First-principles data

## F at the fcc Cu Σ13(431)[-111] STGB, substituting for Cu, 3.07 solute atoms per nm²
PBEsol + Landauer transport results
remark: the same calculation in r2SCAN missed its lab check on pure metals' clean boundaries; may not be converged
additional specific resistance due to the solute: 0.308 fΩ m²
specific resistance: 0.448 fΩ m²
average electron reflection coefficient: 34.2 %
Landauer conductance per unit cross-sectional area: 0.7619 ×10¹⁵ S/m²

## single adsorbed tungsten atom on (110)-oriented molybdenum strained 1.5% in biaxial tension
r2SCAN+rVV10 results
nearest Mo neighbor distance in the transition-state geometry of the most favorable hop: 2.35 Å
height above the topmost atom of the clean surface at the saddle point of the lowest-barrier hop: 1.81 Å
q_Bader at the saddle point of the easiest hop: -0.19 e
magnitude of the adatom's Hirshfeld spin moment at the transition state of the lowest-barrier hop: 0.00 Bohr magnetons

## homogeneous gas reaction Si(CH3)4 + CF3 → Si(CH2)(CH3)3 + CHF3 (abstraction route)
ωB97M-V//ωB97X-D3(BJ) results
ΔH_rxn at 298 K: -20.3 kJ/mol
free enthalpy of reaction Δ_rG at 100 °C and 1 bar: -30.4 kJ/mol
free enthalpy of reaction Δ_rG at 200 °C and 1 bar: -32.8 kJ/mol
free enthalpy of reaction Δ_rG at 300 °C and 1 bar: -35.1 kJ/mol
free enthalpy of reaction Δ_rG at 400 °C and 1 bar: -37.4 kJ/mol

## a-GaZnO (Ga:Zn = 2:1), O atom (bonded to 2 Ga and 1 Zn; 3.18 Å from the defect) at interstitial H (charge -1; as H on metal; nearest metals Zn at 1.7 Å, Ga at 1.7 Å, Ga at 3.2 Å, Ga at 3.3 Å and Ga at 3.4 Å)
LAK on r2SCAN geometries results
remark: such values missed their lab check; a learned potential made the glass; usually not the lowest form at this charge; includes a lasting rearrangement of the glass; the sign means little, as η is near 1
¹⁷O quadrupolar coupling constant C_Q: 5.28 MHz